Computed values

1. ZrN [P63/mmc], biaxially strained by -4.5% in the (0001) plane, cell otherwise fixed: WC density of states within about 0.2 eV of the Fermi level 0.278 states/eV per atom, energy relative to the unstrained cell 107.1 meV/atom, mean in-plane stress, positive in tension -34.97 GPa
2. WMoN2 [P3m1]: WC density of states within about 0.2 eV of the Fermi level 0.646 states/eV per atom
3. CoCuAl2 [P4/mmm]: PBE density of states within about 0.2 eV of the Fermi level 0.375 states/eV per atom, mean Fermi velocity 5.692 10⁵ m/s, spin polarisation near the Fermi level 1.69 %, largest spin moment on one atom 0.506 μB
4. AgCuPdAl [F-43m]: r2SCAN density of states within about 0.2 eV of the Fermi level 0.309 states/eV per atom, mean Fermi velocity 11.34 10⁵ m/s
5. OsIrS4 [P2/m], at 1 GPa: rVV10 density of states within about 0.2 eV of the Fermi level 0.892 states/eV per atom
6. Pt2ZnCoO4 [P2/m]: r2SCAN+SOC density of states within about 0.2 eV of the Fermi level 0.501 states/eV per atom
7. PdPt3SiGe3 [Pm], biaxial ε∥ = +1.6%, (010) plane: PBE density of states within about 0.2 eV of the Fermi level 0.281 states/eV per atom, energy relative to the unstrained cell 4.922 meV/atom, mean in-plane stress, positive in tension 2.735 GPa
8. antiperovskite Gd3AlC: PBE density of states within about 0.2 eV of the Fermi level 0.477 states/eV per atom, spin polarisation near the Fermi level -13.97 %, largest spin moment on one atom 6.821 μB
9. ScS [Fm-3m], in the LaS lattice: LDA density of states within about 0.2 eV of the Fermi level 0.903 states/eV per atom, mean Fermi velocity 4.645 10⁵ m/s, shear modulus (Hill average) 13.53 GPa, Young's modulus (Hill average) 28.19 GPa, elastic constant C11 18.70 GPa, elastic constant C12 6.04 GPa
10. Co2RhPt [P3m1], in the Ru2RhPt lattice: PBE density of states within about 0.2 eV of the Fermi level 1.191 states/eV per atom, spin polarisation near the Fermi level -37.45 %, largest spin moment on one atom 2.049 μB
11. Mn5Co4Ni [P4/mmm]: revTPSS density of states within about 0.2 eV of the Fermi level 0.727 states/eV per atom, spin polarisation near the Fermi level 70.04 %, largest spin moment on one atom 3.208 μB
12. TaTi3Si3Ge [Pm], [100]–[010] shear strain: +3.6%: AM05 density of states within about 0.2 eV of the Fermi level 0.599 states/eV per atom